DFT results

The etch step (*Si)(*SiH)2SiH + H2O(g) + H2O(g) → (*SiH)2SiH(OH) + *SiH + H2O(g) (H2O breaking the Si-Si back bond, with a second H2O as the proton's relay) on H-Si(110) surface with each top Si atom singly terminated (cell area 1.25 nm²) was studied in r2SCAN+rVV10 (remark: the saddle covers only a later part of the step), where its Si-O distance at the transition state (a bond that the reaction forms) equals 1.76 Å, its O-H distance at the transition state (a bond that the reaction forms) equals 1.16 Å, its Si-H distance at the transition state (a bond that the reaction forms) equals 2.78 Å, its O···H distance in the TS, shorter of the two bonds that break equals 0.98 Å, its transition-state O-H bond length, longer of the two bonds broken equals 1.22 Å and its TS bond distance of the Si–Si bond cleaved in the reaction equals 3.83 Å. Within r2SCAN+rVV10, the etch step (*GeH)(*Si)2Si(OH) + H2O(g) + H2O(g) → (*Si)2Si(OH)2 + *GeH2 + H2O(g) (H2O breaking the Si-Ge dimer bond, with a second H2O as the proton's relay) on H-terminated Si0.5Ge0.5(100)-(2×1) with one H per dimer atom (Si site with initial bond lengths Si–O 1.66 Å, Si–Si 2.35 and 2.36 Å, Si–Ge 2.47 Å, cleavage of the 2.47 Å bond, 1.22 nm² surface cell) (remark: one random arrangement of the alloy; the saddle may be that of another motion) is found to have a Si-O distance at the transition state (a bond that the reaction forms) of 1.79 Å, a O-H distance at the transition state (a bond that the reaction forms) of 1.42 Å, a Ge-H distance at the transition state (a bond that the reaction forms) of 2.50 Å, an O···H distance in the TS, shorter of the two bonds that break of 0.98 Å, a transition-state O-H bond length, longer of the two bonds broken of 1.06 Å and a silicon–germanium separation in the transition state for the bond that breaks of 3.57 Å. The etch step (*N)Si(OH)3 + H2O(g) + H2O(g) → *NH + H2O(g) + Si(OH)4(g) (H2O breaking the last Si-N back bond, with a second H2O as the proton's relay; once the site has reacted with 2 H2O) on (0001) surface of β-Si3N4 terminated by OH (6.0 nm⁻²) and NH (6.0 nm⁻²) (cell area 1.50 nm²) was studied in r2SCAN+rVV10 (remark: the reference surface relaxed to a lower form; the surface is metastable, as it has a lower form), where its Si-O distance at the transition state (a bond that the reaction forms) equals 1.78 Å, its O-H distance at the transition state (a bond that the reaction forms) equals 1.09 Å, its N-H distance at the transition state (a bond that the reaction forms) equals 1.36 Å, its O···H distance in the TS, shorter of the two bonds that break equals 1.21 Å, its transition-state O-H bond length, longer of the two bonds broken equals 1.38 Å and its silicon–nitrogen separation in the transition state for the bond that breaks equals 1.97 Å. The reaction O-SiH2(OH)* + H2O → O-SiH(OH)2* + H2 (co-reactant's ligand exchange; following O-H* + SiH2(NEt2)2 → O-SiH2(NEt2)* + HNEt2 and then O-SiH2(NEt2)* + H2O → O-SiH2(OH)* + HNEt2; the grafted Si is bonded to one O of the surface) on α-cristobalite SiO2(101) surface with 4.9 single silanol groups/nm² (cell area 1.63 nm²) was studied in r2SCAN+rVV10, where its saddle-point distance R(Si···O) of the bond formed in the reaction equals 1.75 Å, its saddle-point distance R(H···O) of the bond formed in the reaction equals 1.42 Å, its H–H separation in the transition state (bond formed in the reaction) equals 1.02 Å, its transition-state O-H bond length, shorter of the two bonds broken equals 1.07 Å, its transition-state O-H bond length, longer of the two bonds broken equals 1.20 Å and its saddle-point distance R(Si···H) of the bond broken in the reaction equals 1.79 Å.